| formula | symmetry | method | result |
|---|---|---|---|
| spinel zinc indate | Fd-3m, cubic | r2SCAN shifted to the HSE06 gap | onset of direct absorption at 10 per μm 3.97 eV; direct absorption at 589 nm 0.00 per μm; efficiency of an ideal solar cell 0.5 μm thick by direct absorption 1.9 % |
| RbInAl₂Cl₈ | R-3, rhombohedral | r2SCAN+rVV10 | hole mass (in the ab plane) 8.3 m_e; hole mass (along c) 47 m_e |
| Fe(NO₃)₃·5H₂O | P-1, triclinic | r2SCAN+U+rVV10 | electron density of states mass 23 m_e; effective density of conduction states at 300 K 2.8e+21 per cm³; distance to the next conduction band of its spin 0.00 eV; distance to the conduction bottom of the other spin 1.82 eV; hole mass 20 m_e; hole density of states mass 12 m_e |
| Ti2SnTaO8 | Cmmm | r2SCAN+U shifted to the HSE06 gap | refractive index at 589 nm (along a) 1.82; refractive index at 589 nm (along b) 2.24; refractive index at 589 nm (along c) 1.48 |